DFT results

| formula | method | nearest-neighbour distance to Pt at the preferred adsorption site [angstrom] | height above the topmost atom of the clean surface at the most stable adsorption site [angstrom] | Bader charge at the preferred adsorption site [e] | adatom local spin magnetic moment, magnitude, by Hirshfeld analysis at the energetically most favourable site [μ_B] |
|---|---|---|---|---|---|
| Zr monomer on Pt(100) | r2SCAN+rVV10 | 2.54 | 1.68 | 1.70 | 0.00 |